2H-SiC (P63mc)
functional: PET-MAD-S 1.6 (machine-learned potential)
relative energy E<sub>rel</sub> (reference: R3m structure): 10.66 meV atom⁻¹